{"compound": "SrHgGa2Cl8", "space_group": "R-3, rhombohedral", "method": "r2SCAN+rVV10", "mean Bader atomic volume of strontium [Å³]": 19.4, "mean Bader atomic volume of mercury [Å³]": 39.8, "mean Bader atomic volume of gallium [Å³]": 11.0, "mean Bader atomic volume of chlorine [Å³]": 32.3}